DFT results

Crystal, Symmetry, Theory, Result
C13H14Co, Pc, r2SCAN+rVV10, Co 3d orbital occupancy per atom 7.6; Co 3d-band center vs. VBM (occupied states) -2.40 eV; C 2p orbital occupancy per atom 3.1; C 2p-band center vs. VBM (occupied states) -7.09 eV; H 1s orbital occupancy per atom 0.6; H 1s-band center vs. VBM (occupied states) -7.63 eV
Ag2 Cs1 F6 Ga1, R-3, r2SCAN meta-GGA, Cs 5p orbital occupancy per atom 5.9; Cs 5p-band center vs. VBM (occupied states) -6.32 eV; Ag 4d orbital occupancy per atom 10; Ag 4d-band center vs. VBM (occupied states) -0.60 eV; Ga 4s orbital occupancy per atom 0.4; Ga 4s-band center vs. VBM (occupied states) -6.57 eV
Eu1 O6 Rh1 Te1, P-31c, r2SCAN meta-GGA, Te 5s orbital occupancy per atom 0.8; Te 5s-band center vs. EF (occupied states) -10.41 eV; Te 5p orbital occupancy per atom 1.2; Te 5p-band center vs. EF (occupied states) -6.67 eV; O 2p orbital occupancy per atom 4.9; O 2p-band center vs. EF (occupied states) -3.88 eV
C16H16Ag2F6N2O6S4, P-1, r2SCAN+rVV10, F 2p orbital occupancy per atom 5.1; F 2p-band center vs. VBM (occupied states) -7.01 eV
In1 Sc6 Si2, Immm, r2SCAN meta-GGA, Sc 3d orbital occupancy per atom 1.8; Sc 3d-band center vs. EF (occupied states) -1.37 eV; In 5s orbital occupancy per atom 1.3; In 5s-band center vs. EF (occupied states) -5.90 eV; In 5p orbital occupancy per atom 2.9; In 5p-band center vs. EF (occupied states) -2.02 eV
BaPdGe2, Pmmn, r2SCAN meta-GGA, Ba 5p orbital occupancy per atom 6.0; Ba 5p-band center vs. EF (occupied states) -13.72 eV; Pd 4d orbital occupancy per atom 9.3; Pd 4d-band center vs. EF (occupied states) -3.48 eV; Ge 4s orbital occupancy per atom 1.6; Ge 4s-band center vs. EF (occupied states) -8.24 eV
AgAu4Zn3, I4/mmm, r2SCAN meta-GGA, Ag 4d orbital occupancy per atom 9.9; Ag 4d-band center vs. EF (occupied states) -4.93 eV; Au 5d orbital occupancy per atom 9.8; Au 5d-band center vs. EF (occupied states) -4.92 eV; Zn 3d orbital occupancy per atom 10; Zn 3d-band center vs. EF (occupied states) -7.82 eV
Ca2CmSbO6, Pc, r2SCAN meta-GGA, Sb 5p orbital occupancy per atom 1.0; Sb 5p-band center vs. VBM (occupied states) -4.51 eV; O 2p orbital occupancy per atom 5.1; O 2p-band center vs. VBM (occupied states) -2.24 eV
Au1 V5, Cmmm, r2SCAN meta-GGA, V 3d orbital occupancy per atom 4.0; V 3d-band center vs. EF (occupied states) -1.51 eV; Au 5d orbital occupancy per atom 9.5; Au 5d-band center vs. EF (occupied states) -5.82 eV
Pb3Al2F12, P21/c, r2SCAN meta-GGA, Pb 6s orbital occupancy per atom 1.9; Pb 6s-band center vs. VBM (occupied states) -4.05 eV; Pb 6p orbital occupancy per atom 0.6; Pb 6p-band center vs. VBM (occupied states) -3.10 eV; Al 3p orbital occupancy per atom 0.5; Al 3p-band center vs. VBM (occupied states) -4.43 eV
In1 Li1 Pd2, I4/mmm, r2SCAN meta-GGA, Pd 4d orbital occupancy per atom 9.4; Pd 4d-band center vs. EF (occupied states) -3.00 eV; In 5s orbital occupancy per atom 1.2; In 5s-band center vs. EF (occupied states) -6.10 eV; In 5p orbital occupancy per atom 2.2; In 5p-band center vs. EF (occupied states) -3.15 eV
Ca3(BO3)2 (calcium orthoborate), R-3c, r2SCAN meta-GGA, B 2p orbital occupancy per atom 1.0; B 2p-band center vs. VBM (occupied states) -4.03 eV; O 2p orbital occupancy per atom 5.1; O 2p-band center vs. VBM (occupied states) -2.28 eV
C4H2Cl2N4O2, C2/c, r2SCAN+rVV10, C 2p orbital occupancy per atom 2.2; C 2p-band center vs. VBM (occupied states) -5.82 eV; H 1s orbital occupancy per atom 0.5; H 1s-band center vs. VBM (occupied states) -7.47 eV; O 2p orbital occupancy per atom 4.4; O 2p-band center vs. VBM (occupied states) -3.27 eV
Au4 Ba1 Sn1, C2/m, r2SCAN meta-GGA, Ba 5p orbital occupancy per atom 6.0; Ba 5p-band center vs. EF (occupied states) -13.87 eV; Au 5d orbital occupancy per atom 9.7; Au 5d-band center vs. EF (occupied states) -4.49 eV; Sn 5s orbital occupancy per atom 1.7; Sn 5s-band center vs. EF (occupied states) -7.33 eV
Hf4AlC2N, P63/mmc, r2SCAN meta-GGA, N 2p orbital occupancy per atom 4.2; N 2p-band center vs. EF (occupied states) -4.90 eV
Mg4 S1 Te3, Pmm2, r2SCAN+rVV10, Te 5s orbital occupancy per atom 1.9; Te 5s-band center vs. VBM (occupied states) -10.08 eV; Te 5p orbital occupancy per atom 5.3; Te 5p-band center vs. VBM (occupied states) -1.57 eV; S 3p orbital occupancy per atom 5.4; S 3p-band center vs. VBM (occupied states) -2.70 eV